Calculated properties

Compound, Symmetry, Theory, Result
HfTiS3Se, Pm, HSE06+D3, mean atomic volume 22 A^3/atom
ordered Hf₀.₂₅Zr₀.₇₅Si₂, "Pm, No. 6", GGA-PBEsol, density of states N(E) averaged over approximately EF ± 0.4 eV 0.263 states/eV per atom; energy per atom referenced to the Cm atomic arrangement 0.068 meV/atom